Formula; Symmetry; System; expt.; Theory; Remark; Result
1T-stannic selenide; P-3m1; two-dimensional (2D) nanosheet, 5 layers; -; r2SCAN+D3(BJ); -; ionization potential 6.1 eV
Ga2AlSb3; Imm2; (100)-oriented surface, 4.3 Å film; -; TPSS; doubtful: it includes the strain energy of another functional's geometry; surface energy 0.4 J/m²
wurtzite cadmium monoxide; -; (11-20)-oriented surface, 7.3 Å film; bulk CdO (rock salt, Fm-3m): smallest direct gap = 2.3 eV; DFT-LDA; -; calculated smallest direct gap 0.718 eV
YIn3N4; Pm-3m; Si substituting for N (next to 4 In and 2 Y), 1 in 16; -; DFT-LDA; -; density of states within about 0.4 eV of the Fermi level 0.196 states/eV per atom
Pt4Te5S3; -; two-dimensional (2D) nanosheet; -; GGA-PBE; doubtful; ionization potential 4.8 eV
Ge7Si3; R3m; Mn substituting for Si (site 2 of 3), 11.1% Mn; -; GGA-PBE; doubtful: the moment doesn't fit the electron count, so bands are partly filled on this k-mesh; "net spin moment of the cell 3.444 μB; largest spin moment on one atom 3.231 μB"
RhCo; P-6m2; (11-20) surface, 8.0 Å film; -; GGA-PBE; -; work function 4.4 eV
Ga3AlP3As; Cm; (010) surface, 7.9 Å film; -; GGA-PBEsol; -; ionization potential 5.3 eV
Al2AsSb; P2; Si substituting for Al (site 2 of 2), 1 in 12; -; GGA-PBEsol; -; "lattice constant a 5.960 Å; lattice constant b 5.944 Å; lattice constant c 9.232 Å; mean distance from the doped site to its 4 nearest neighbours 2.540 Å; change in volume per atom -0.452 %"
K2AgInCl6; Fm-3m; -; -; GGA-PBEsol; -; energy of formation -1.4 eV per atom
BaCaTi2O6; P4/mmm; -; -; SevenNet-0 (machine-learned potential); -; energy of mixing from BaTiO3 and CaTiO3 in the Pm-3m structure 11.83 meV/atom
chalcopyrite ZnSnP2; I-42d; (110) surface, 3.9 Å film; -; DFT-LDA; -; surface energy 0.8 J/m²